1. TiFeP in P-62m, Se substituting for P (next to 3 Fe and 6 Ti), 1 in 9: r2SCAN meta-GGA D(E) averaged from about 0.4 eV below to about 0.4 eV above E_F 0.668 states/eV per atom
2. monoclinic Al2S3 in C2/m, #12, (100) facet, 14.9-Å-thick slab: DFT-LDA ionisation energy 6.25 eV
3. orthorhombic PtCoLa2Ge4 in Amm2, #38, (110) facet, 6.1-Å-thick slab: HSE12s D(E) averaged from about 0.2 eV below to about 0.2 eV above E_F 0.314 states/eV per atom
4. Fe2CoB2 in P4/mbm, (101) surface, 7.6 Å film: DFT (PBEsol) net magnetization 0.86 μ_B/atom
5. Ca2TaPt3Si4 in P-4m2, neutral Si vacancy (site 1 of 3), 40-atom cell, from the pure elements: r2SCAN+rVV10+SOC defect formation enthalpy ΔH_f 1.41 eV
6. delafossite CuAlO2 in R-3m, As substituting for O, 1 in 14: DFT (PBEsol) ΔE_sub 8.40 eV
7. Zn7Ga3 in P-1: r2SCAN meta-GGA (remark: without LO-TO splitting) maximum zone-center phonon frequency (no LO-TO splitting) 248 cm⁻¹
8. tetragonal In5Hf2 in P4/mbm, #127, (100) facet, 5.1-Å-thick slab: HSE06 hybrid DFT work function 4.21 eV